First-principles data

- RbK2Bi (P63/mmc): r2SCAN+rVV10 magnetization M 0.0 Bohr magnetons per atom
- SrNb2Se4 (Pmn21): r2SCAN+rVV10 magnetization M 0.0 Bohr magnetons per atom
- CoBe2As (P4/nmm): r²SCAN (remark: the magnetic order is undecided) magnetization M 0.0 Bohr magnetons per atom
- orthorhombic Li4GeSi (#38): r²SCAN magnetization M 0.0 Bohr magnetons per atom
- rhombohedral Ga2Cu4Pd (#166): GGA-PBEsol magnetization M 0.0 Bohr magnetons per atom
- Au4Cd (I4/m): r²SCAN magnetization M 0.0 Bohr magnetons per atom
- SrLaGaO4 (I4mm): r²SCAN magnetization M 0.0 Bohr magnetons per atom
- trigonal Cu2Te3 (#164): r2SCAN+rVV10 magnetization M 0.0 Bohr magnetons per atom
- triclinic Sn2MnF6 (#1): r²SCAN magnetization M 0.0 Bohr magnetons per atom
- CaYInTe3 (Imm2): GGA-PBE magnetization M 0.0 Bohr magnetons per atom
- orthorhombic SnBrF (#31): r2SCAN+rVV10 magnetization M 0.0 Bohr magnetons per atom
- monoclinic Sr3RuC4N4 (#8): r2SCAN+rVV10 magnetization M 0.0 Bohr magnetons per atom
- orthorhombic Zr2Sc2C3 (#65): r2SCAN+rVV10 magnetization M 0.0 Bohr magnetons per atom
- trigonal GaGeSe (#164): r2SCAN+rVV10 magnetization M 0.0 Bohr magnetons per atom
- KNaGeF6 (P312): r²SCAN magnetization M 0.0 Bohr magnetons per atom
- Li3N (Fm-3m): r²SCAN magnetization M 0.0 Bohr magnetons per atom
- tetragonal LaPS4 (#142): r2SCAN+rVV10 magnetization M 0.0 Bohr magnetons per atom
- tetragonal Mo2LaRbO8 (#126): r²SCAN magnetization M 0.0 Bohr magnetons per atom
- orthorhombic BiLaBaSeS3 (#62): r²SCAN magnetization M 0.0 Bohr magnetons per atom
- tetragonal Zn2CsAs2 (#139): GGA-PBEsol magnetization M 0.0 Bohr magnetons per atom
- trigonal Li3IBr2 (#164): r²SCAN magnetization M 0.0 Bohr magnetons per atom
- rhombohedral FeLi3NaH6 (#166): r²SCAN magnetization M 0.0 Bohr magnetons per atom
- cubic CuRuLa2 (#225): GGA-PBEsol magnetization M 0.0 Bohr magnetons per atom
- hexagonal CuYH2 (#187): r²SCAN magnetization M 0.0 Bohr magnetons per atom